Relaxed structures from a DFT study of HBr adsorbed on Si(100)-(2×1), with one Br on each dimer atom

They can include metastable forms and reference structures, such as a clean host or a free molecule. Learned potentials proposed many of the starting structures, and made any amorphous part.

A slab (Br9H17Si56), relaxed in r2SCAN+rVV10 with the first 32 atoms held:
82
Lattice="10.8715 0 0 0 10.8715 0 0 0 28" pbc="T T F"
H 0.806 0.806 5.004
H 6.24 0.804 5
H 1.912 1.912 5.004
H 7.349 1.914 5
H 3.524 3.524 5.004
H 8.958 3.522 5
H 4.63 4.63 5.004
H 10.067 4.632 5
H 0.804 6.24 5
H 6.242 6.242 5.004
H 1.914 7.349 5
H 7.348 7.348 5.004
H 3.522 8.958 5
H 8.959 8.959 5.004
H 4.632 10.067 5
H 10.066 10.066 5.004
Si 0 0 5.927
Si 5.436 0 5.927
Si 2.718 2.718 5.927
Si 8.154 2.718 5.927
Si 0 5.436 5.927
Si 5.436 5.436 5.927
Si 2.718 8.154 5.927
Si 8.154 8.154 5.927
Si 4.077 1.359 7.286
Si 9.513 1.359 7.286
Si 1.359 4.077 7.286
Si 6.795 4.077 7.286
Si 4.077 6.795 7.286
Si 9.513 6.795 7.286
Si 1.359 9.513 7.286
Si 6.795 9.513 7.286
Si 8.133 0.022 8.643
Si 5.458 2.696 8.642
Si 10.85 2.74 8.643
Si 8.176 5.414 8.643
Si 2.696 5.458 8.643
Si 0.022 8.132 8.643
Si 5.415 8.175 8.643
Si 2.74 10.85 8.643
Si 1.359 1.359 9.921
Si 4.078 4.077 9.921
Si 6.795 6.795 9.922
Si 9.513 9.512 9.922
Si 6.795 1.359 10.077
Si 9.512 4.077 10.078
Si 1.359 6.795 10.077
Si 4.077 9.513 10.078
Si 0.001 -0.001 11.243
Si 2.718 2.718 11.242
Si 5.437 5.435 11.243
Si 8.154 8.154 11.244
Si 8.153 2.718 11.475
Si -0.001 5.437 11.474
Si 2.718 8.154 11.475
Si 5.438 10.87 11.475
Si 9.577 1.292 12.724
Si 4.012 1.424 12.722
Si 1.424 4.012 12.722
Si 6.731 4.144 12.725
Si 4.144 6.73 12.724
Si 9.447 6.861 12.726
Si 6.861 9.446 12.726
Si 1.293 9.577 12.725
Si 2.213 0.506 13.93
Si 0.504 2.214 13.93
Si 4.93 3.223 13.93
Si 3.222 4.932 13.93
Si 7.65 5.94 13.937
Si 5.941 7.649 13.936
Si 10.368 8.658 13.937
Si 8.659 10.367 13.937
Br 2.726 0.004 16.035
Br 8.144 0.015 16.032
Br 0.004 2.725 16.035
Br 5.433 2.709 16.035
Br 2.711 5.432 16.034
Br 8.168 5.42 16.032
Br 0.017 8.139 16.031
Br 5.42 8.164 16.032
H 2.712 2.711 17.697
Br 2.651 2.787 19.116

A slab (Br9H17Si56), relaxed in r2SCAN+rVV10 with the first 32 atoms held:
82
Lattice="10.8715 0 0 0 10.8715 0 0 0 28" pbc="T T F"
H 0.806 0.806 5.004
H 6.24 0.804 5
H 1.912 1.912 5.004
H 7.349 1.914 5
H 3.524 3.524 5.004
H 8.958 3.522 5
H 4.63 4.63 5.004
H 10.067 4.632 5
H 0.804 6.24 5
H 6.242 6.242 5.004
H 1.914 7.349 5
H 7.348 7.348 5.004
H 3.522 8.958 5
H 8.959 8.959 5.004
H 4.632 10.067 5
H 10.066 10.066 5.004
Si 0 0 5.927
Si 5.436 0 5.927
Si 2.718 2.718 5.927
Si 8.154 2.718 5.927
Si 0 5.436 5.927
Si 5.436 5.436 5.927
Si 2.718 8.154 5.927
Si 8.154 8.154 5.927
Si 4.077 1.359 7.286
Si 9.513 1.359 7.286
Si 1.359 4.077 7.286
Si 6.795 4.077 7.286
Si 4.077 6.795 7.286
Si 9.513 6.795 7.286
Si 1.359 9.513 7.286
Si 6.795 9.513 7.286
Si 8.132 0.022 8.643
Si 5.458 2.696 8.643
Si 10.85 2.74 8.643
Si 8.176 5.414 8.643
Si 2.696 5.458 8.643
Si 0.022 8.132 8.643
Si 5.414 8.176 8.643
Si 2.74 10.85 8.643
Si 1.359 1.359 9.922
Si 4.077 4.077 9.921
Si 6.795 6.795 9.921
Si 9.513 9.513 9.922
Si 6.795 1.359 10.078
Si 9.513 4.077 10.077
Si 1.359 6.795 10.078
Si 4.077 9.513 10.077
Si 0 0 11.244
Si 2.718 2.718 11.243
Si 5.436 5.436 11.242
Si 8.154 8.154 11.243
Si 5.436 0 11.474
Si 8.155 2.717 11.475
Si 0 5.435 11.475
Si 2.717 8.155 11.475
Si 9.579 1.293 12.726
Si 4.011 1.424 12.725
Si 1.424 4.011 12.725
Si 6.728 4.141 12.722
Si 4.141 6.728 12.723
Si 9.449 6.862 12.724
Si 6.862 9.449 12.724
Si 1.293 9.579 12.726
Si 2.214 0.505 13.936
Si 0.505 2.214 13.936
Si 4.93 3.222 13.933
Si 3.222 4.931 13.933
Si 7.648 5.941 13.927
Si 5.94 7.649 13.928
Si 10.367 8.659 13.936
Si 8.659 10.367 13.936
Br 8.137 0.013 16.031
Br 5.444 2.721 16.035
Br 10.86 2.735 16.031
Br 2.724 5.444 16.035
Br 8.158 5.43 16.033
Br 0.013 8.138 16.031
Br 5.431 8.155 16.034
Br 2.736 10.859 16.031
H 5.737 5.656 17.701
Br 5.43 5.434 19.073
